First-principles data

Formula & System & Method & Remark & Mean electronic dielectric constant \\
\hline
tetragonal P42/nmc Hf0.5Zr0.5O2 with Tm substituting 6.25% of the cation sites and charge-compensating vacancies on 1.56% of the O sites & σ = 0, single SQS configuration, Hf15Zr15Tm2O63 & LDA & not checked against measurements & 5.35 \\
(Ga, P) co-doped monoclinic Hf0.5Zr0.5O2 (P21/c) with 3.12% Ga and 3.12% P on the cation sites & σ = 0, single SQS configuration, Hf15Zr15GaPO64 & PBEsol & not checked against measurements & 5.03 \\
monoclinic (P21/c) HfO2 with Y on 6.25% of the cation sites, Ce on 3.12% of the cation sites and compensating vacancies on 1.56% of the O sites & stress-free, one quasi-random Hf29Y2CeO63 cell & HSE06 & not checked against measurements & 4.25 \\
yttrium and hydrogen co-doped monoclinic HfO2 (P21/c) with cation-site and anion-site dopant fractions of 3.12% and 1.56% respectively & σ = 0, single SQS configuration, Hf31YO63H & r2SCAN & not checked against measurements & 4.53 \\
t-phase Hf0.5Zr0.5O2 (space group P42/nmc) with 6.25 cation% Si and 6.25 cation% Ce & σ = 0, single SQS configuration, Hf14Zr14Si2Ce2O64 & LDA & not checked against measurements; the tetragonal cell is distorted, and is tetragonal only on average; the cell is held, and may deform if free; the atoms moved further after the cell was relaxed, which leaves some stress & 5.40 \\
monoclinic (P21/c) Hf0.5Zr0.5O2 with Sc on 3.12% of the cation sites and F on 1.56% of the anion sites & stress-free, one quasi-random Zr16Hf15ScO63F cell & r2SCAN+rVV10 & not checked against measurements & 4.70 \\
tetragonal (P42/nmc) ZrO2 with Y on 3.12% of the cation sites and H on 1.56% of the anion sites & stress-free, one quasi-random Zr31YO63H cell & HSE06 & not checked against measurements & 4.72 \\
Pca2₁ Hf0.5Zr0.5O2 with Zn on 3.12% and W on 3.12% of the cation sites & σ = 0, single SQS configuration, Hf15Zr15ZnWO64 & r2SCAN+rVV10 & not checked against measurements & 4.96 \\
t-phase Hf0.5Zr0.5O2 (space group P42/nmc) with 3.12 cation% La and 3.12 cation% P & σ = 0, single SQS configuration, Hf15Zr15LaPO64 & LDA & not checked against measurements & 5.30 \\
t-phase ZrO2 (space group P42/nmc) with 6.25 cation% Y and 6.25 cation% V & σ = 0, single SQS configuration, Zr28Y2V2O64 & r2SCAN+rVV10 & not checked against measurements & 5.12 \\
aluminum- and fluorine-doped tetragonal Hf0.5Zr0.5O2 (space group P42/nmc) with Al on 6.25% of the cation sites and F on 3.12% of the anion sites & σ = 0, single SQS configuration, Hf15Zr15Al2O62F2 & HSE06 & not checked against measurements; the tetragonal cell is distorted, and is tetragonal only on average & 4.43 \\
tetragonal (P42/nmc) HfO2 with La on 9.38% of the cation sites and V on 9.38% of the cation sites & stress-free, one quasi-random Hf26La3V3O64 cell & LDA & not checked against measurements; the tetragonal cell is distorted, and is tetragonal only on average & 5.43 \\
Ca:HfO2, tetragonal P42/nmc, 3.12% cation-site substitution with 1.56% compensating and 1.56% additional uncompensated O-site vacancies & σ = 0, single SQS configuration, Hf31CaO62 & r2SCAN & not checked against measurements; the tetragonal cell is distorted, and is tetragonal only on average & 4.79 \\
P21/c monoclinic phase of Hf0.75Zr0.25O2 with Ca dopants at 3.12% of cation sites and charge-neutralizing O vacancies at 1.56% of sites & σ = 0, single SQS configuration, Hf23Zr8CaO63 & PBEsol & not checked against measurements & 4.97 \\
polar orthorhombic ZrO2 (space group 29) with cation-site Eu at 6.25% and compensating O vacancies on 1.56% of the O sublattice & σ = 0, single SQS configuration, Zr30Eu2O63 & HSE06 & not checked against measurements & 4.62 \\
ferroelectric ZrO2 (space group Pca2_1) doped with aluminum at 12.5% of the cation sites in clusters of neighboring atoms and compensated by vacancies at 3.12% of the oxygen sites & Zr28Al4O62 supercell, zero stress & HSE06 & not checked against measurements & 4.47 \\